We ran r²SCAN+U on AlCr12Rh7O48 (space group R3) and found that its density is 3.62 g/cm³ and its energy above competing phases is 33 meV/atom.
When SrCa3Al16O28 (space group P2, No. 3) is calculated with r²SCAN, the density is 2.99 g/cm³, the energy above competing phases is 10 meV/atom and the cohesive energy is 6.34 eV/atom.
We ran r²SCAN on rutile nickel dioxide and found that its density is 5.79 g/cm³, its cohesive energy is 4.20 eV/atom and its states at Fermi level is 0.75 per eV per atom.
When Cd3SeS2 (space group I4/mmm) is calculated with r²SCAN+rVV10, the density is 6.36 g/cm³, the energy above competing phases is 56 meV/atom and the cohesive energy is 2.85 eV/atom.
When LiThSb2 (space group I4/mmm, No. 139) is calculated with optB86b-vdW, the density is 7.89 g/cm³, the energy above competing phases is 46 meV/atom and the states at Fermi level is 0.41 per eV per atom.
When Os8Al4Ge3Si6 (space group C2/c, No. 15) is calculated with r²SCAN, the density is 11.12 g/cm³ and the cohesive energy is 6.06 eV/atom.
When KBaPb2Hf2TiTaS12 (space group P-1) is calculated with r²SCAN, the density is 5.54 g/cm³, the energy above competing phases is 25 meV/atom and the cohesive energy is 4.95 eV/atom.
We ran r²SCAN+rVV10 on ThCu5Sn (space group Pnma, No. 62) and found that its density is 10.14 g/cm³, its energy above competing phases is -1 meV/atom, its cohesive energy is 4.60 eV/atom and its states at Fermi level is 0.29 per eV per atom.
We ran r²SCAN on HfTa3C4 (space group P-3m1, No. 164) and found that its density is 14.02 g/cm³, its cohesive energy is 8.35 eV/atom and its states at Fermi level is 0.382 per eV per atom.
We ran r²SCAN on Cs2Hg3SiTe6 (space group C2/c, No. 15) and found that its density is 5.71 g/cm³, its energy above competing phases is 11 meV/atom and its cohesive energy is 2.28 eV/atom.
We ran r²SCAN+rVV10 on LuNbO3 (space group Amm2) and found that its density is 8.63 g/cm³, its energy above competing phases is -46 meV/atom and its cohesive energy is 7.29 eV/atom.
We ran r²SCAN+U on AgCuRh2O4 (space group P-6m2, No. 187) and found that its density is 7.48 g/cm³ and its energy above competing phases is 0 meV/atom.